DFT results

tetragonal HfFePd6 (P4/mmm) (at the lattice parameters of HfTiPd6) was studied in r2SCAN, where its ⟨d_NN⟩ equals 2.755 Å and its average nearest-neighbor distance at the 12-coordinate Fe site equals 2.764 Å.
Mn2CuSnS4 (I-42m) (on the lattice of Mn2AgSnS4) was studied in PBEsol, where its ⟨d_NN⟩ equals 2.373 Å and its average nearest-neighbor distance at the 4-coordinate Cu site equals 2.321 Å.
orthorhombic TaPd3 (Pmmn) (at the lattice parameters of TaNi3) was studied in r2SCAN, where its ⟨d_NN⟩ equals 2.529 Å and its average nearest-neighbor distance at the 12-coordinate Pd site equals 2.569 Å.
Within r2SCAN, B20 PtAl (P213) (-2.4% uniaxial strain along [001], other dimensions held) is found to have a ⟨d_NN⟩ of 2.554 Å, a shortest center-to-vertex distance in the Pt coordination polyhedron of 2.554 Å and a longest Pt bond length in the first coordination shell of 2.608 Å.
Within HSE06, RbYbSe2 (R-3m) (+1% biaxial strain in the (0001) plane, other dimensions held) (remark: doubtful: two programs disagree under PBEsol) is found to have a ⟨d_NN⟩ of 3.003 Å, a shortest center-to-vertex distance in the Se coordination polyhedron of 2.854 Å and a longest Se bond length in the first coordination shell of 2.854 Å.
orthorhombic CaYCo2Si (Imm2) (at the lattice parameters of CaYCo2Ga) was studied in r2SCAN, where its ⟨d_NN⟩ equals 2.559 Å and its average nearest-neighbor distance at the 4-coordinate Si site equals 2.338 Å.
tetragonal Cu5Ni4 (I4/mmm) (at the lattice parameters of Mo5Ni4) was studied in PBEsol, where its ⟨d_NN⟩ equals 2.598 Å and its average nearest-neighbor distance at the 12-coordinate Cu site equals 2.655 Å.
Within HSE06, chalcopyrite CuAlTe2 ((001) biaxial strain, ε_∥ = +3%, ε_⊥ = 0) is found to have a ⟨d_NN⟩ of 2.672 Å, a shortest center-to-vertex distance in the Al coordination polyhedron of 2.673 Å and a longest Al bond length in the first coordination shell of 2.673 Å.
Within r2SCAN, Ag2CuAu9 (C2/m) (+1.5% biaxial strain in the (100) plane, other dimensions held) is found to have a ⟨d_NN⟩ of 2.851 Å, a shortest center-to-vertex distance in the Ag coordination polyhedron of 2.899 Å and a longest Ag bond length in the first coordination shell of 2.960 Å.
Within HSE06, K3LuH2F4 (C2/m) (on the lattice of K3ScH2F4) is found to have a ⟨d_NN⟩ of 2.258 Å and an average nearest-neighbor distance at the 6-coordinate Lu site of 2.116 Å.
Within r2SCAN, trigonal Cr2NbWN4 (P3m1) ((0001) biaxial strain, ε_∥ = +1.6%, ε_⊥ = 0) is found to have a ⟨d_NN⟩ of 1.933 Å, a shortest center-to-vertex distance in the W coordination polyhedron of 1.996 Å and a longest W bond length in the first coordination shell of 2.158 Å.
Measurements on YbAs (Fm-3m) find a = 5.698 Å (NaCl type). Within PBEsol, cubic YbAs (Fm-3m) (remark: doubtful) is found to have a ⟨d_NN⟩ of 2.821 Å, a length of lattice vector a of 5.642 Å and an average nearest-neighbor distance at the 6-coordinate Yb site of 2.821 Å.
Within HSE06, orthorhombic ordered RbTa0.5Nb0.5O3 (Imm2) (+1.12% [010]/[100] shear strain) is found to have a ⟨d_NN⟩ of 2.079 Å, a shortest center-to-vertex distance in the O coordination polyhedron of 1.856 Å and a longest O bond length in the first coordination shell of 2.006 Å.
cubic KBaP (F-43m) ((110) biaxial strain, ε_∥ = +2.4%, ε_⊥ = 0) was studied in HSE06, where its ⟨d_NN⟩ equals 3.334 Å, its shortest center-to-vertex distance in the Ba coordination polyhedron equals 3.332 Å and its longest Ba bond length in the first coordination shell equals 3.382 Å.
Within r2SCAN, orthorhombic Ga2AlN2Sb (Imm2) (at the lattice parameters of Ga2AlN2As) is found to have a ⟨d_NN⟩ of 2.027 Å and an average nearest-neighbor distance at the 4-coordinate Sb site of 2.494 Å.
BaZrO3 (R-3) (on the lattice of SrZrO3) was studied in r2SCAN, where its ⟨d_NN⟩ equals 2.145 Å and its average nearest-neighbor distance at the 6-coordinate Ba site equals 2.622 Å.